Calculated properties

CdZnS2 (R3m) (+3% shear strain between [0001] and [11-20]) was studied in PBEsol (remark: without LO-TO splitting), where its highest optical phonon frequency at Γ equals 334 cm^-1.
Within PBEsol, RhPdCuAl (F-43m) (under 6 GPa) (remark: without LO-TO splitting) is found to have a highest optical phonon frequency at Γ of 307 cm^-1.
LaYMn2Co2As4 (C222) (on the lattice of LaYMn2Co2P4) was studied in MACE-MPA-0 (machine-learned potential) (remark: without LO-TO splitting), where its highest optical phonon frequency at Γ equals 347 cm^-1.
Within rVV10, SnCl2 (C2/m) (remark: without LO-TO splitting) is found to have a highest optical phonon frequency at Γ of 225 cm^-1.